1. LaAu6In (space group No. 25): DFT (r2SCAN) reflectance at a wavelength of 450 nm 51 %, reflectance at a wavelength of 550 nm 65 %, reflectance at a wavelength of 633 nm 71 %, reflectance at a wavelength of 650 nm 72 %
2. Ni7GaAs2Te2 (space group No. 139): DFT (r2SCAN) reflectance at a wavelength of 450 nm 58 %, reflectance at a wavelength of 550 nm 64 %, reflectance at a wavelength of 633 nm 66 %, reflectance at a wavelength of 650 nm 67 %
3. Sc2WB6 (space group P6/mmm): DFT (r2SCAN) reflectance at a wavelength of 450 nm 47 %, reflectance at a wavelength of 550 nm 51 %, reflectance at a wavelength of 633 nm 55 %, reflectance at a wavelength of 650 nm 55 %
4. SrAl2Si2 (space group No. 62): DFT (r2SCAN) reflectance at a wavelength of 450 nm 57 %, reflectance at a wavelength of 550 nm 52 %, reflectance at a wavelength of 633 nm 51 %, reflectance at a wavelength of 650 nm 51 %